formula & space group & method & result \\
\hline
monoclinic Ge4HfNi4Zr3 & Pm & PET-OMat-S (machine-learned potential) & G_H 62.94 GPa; E_VRH 165.6 GPa; highest Γ-point phonon frequency of the simulation cell 279.0 cm⁻¹; ΔH_mix relative to HfNiGe (Pnma) and ZrNiGe (Pnma) -0.074 meV atom⁻¹; Poisson's ratio (Voigt–Reuss–Hill average) 0.315; v_L (polycrystal) 5.193 km/s \\
rhombohedral Al3Ga3In2N8 & R3m & SevenNet-l3i5 (machine-learned potential) & G_H 92.47 GPa; E_VRH 243.6 GPa; c11 368.7 GPa; c12 160.7 GPa; c13 119.8 GPa; c33 461.8 GPa \\
triclinic ordered PtSe0.125S0.875 & P1 & PET-OMat-S (machine-learned potential) & G_H 48.78 GPa; E_VRH 131.0 GPa; highest Γ-point phonon frequency of the simulation cell 411.4 cm⁻¹; ΔH_mix relative to PtS (P42/m) and PtSe (P42/m) 5.484 meV atom⁻¹; Poisson's ratio (Voigt–Reuss–Hill average) 0.342; v_L (polycrystal) 4.334 km/s \\
In5Te2SeS2 & R-3m & PBEsol & G_H 15.24 GPa; E_VRH 41.63 GPa; c11 77.50 GPa; c12 43.78 GPa; c13 42.80 GPa; c33 58.74 GPa \\
triclinic O5SbSrV & P-1 & PET-OMat-S+D3(BJ) (machine-learned potential) & G_H 26.82 GPa; E_VRH 65.07 GPa; highest Γ-point phonon frequency of the simulation cell 872.2 cm⁻¹; Poisson's ratio (Voigt–Reuss–Hill average) 0.213; v_L (polycrystal) 4.009 km/s; polycrystalline transverse sound velocity 2.421 km/s \\
tetragonal CdHgTe4Zn2 & I-42m & Stillinger-Weber (force field) & G_H 18.27 GPa; E_VRH 48.58 GPa; c11 67.87 GPa; c12 40.74 GPa; c13 36.31 GPa; c33 64.96 GPa \\
monoclinic Ag4Au4Hf & Cm & MACE-MPA-0 (machine-learned potential) & G_H 26.08 GPa; E_VRH 72.09 GPa; highest Γ-point phonon frequency of the simulation cell 134.1 cm⁻¹; ΔH_mix relative to HfAu8 (I4/mmm) and HfAg8 (I4/mmm) -55.98 meV atom⁻¹; Poisson's ratio (Voigt–Reuss–Hill average) 0.382; v_L (polycrystal) 3.108 km/s \\
trigonal C3N3Ti4V2 & P3m1 & PET-MAD-S 1.6 (machine-learned potential) & G_H 167.0 GPa; E_VRH 409.1 GPa; c11 457.4 GPa; c12 132.1 GPa; c13 152.7 GPa; c33 440.3 GPa \\